Task: estimate the r2SCAN result for BaCa₃Se₄ (space group #123) (at 2 GPa).
Answer: ΔV/V -3.844 %

Task: estimate the r2SCAN result for zircon-type lutetium phosphate (space group #141) (at 16 GPa).
Answer: ΔV/V -7.764 %